Computed values

Co₂CuO₄ (Fd3̄m, cubic), neutral F in an interstitial position, 28-atom simulation cell by r2SCAN meta-GGA => max. displacement of host atoms 0.093 Å
double perovskite Ba₂INaO₆, (110) surface, 5.9 Å thick film by r2SCAN meta-GGA => ionization energy 5.7 eV
Ba₂SSr₄Te₅ (P1̄, triclinic) by DFT (PBEsol) => mean clamped-ion dielectric constant 6.080, zero-frequency electronic refractive index (directional average) 2.466
La2Pd4As3Te (C222), Si substituting for As (5-fold site), 1 in 9 by r2SCAN meta-GGA => substitution energy E_sub -0.1 eV